Calculated properties

Hf8B5C3 [I4/mmm] by PBEsol -> volume 13.1 Å^3/atom
In3Ga2P5 [I-4m2] by PET-OMAD-S (machine-learned potential) -> volume 23.2 Å^3/atom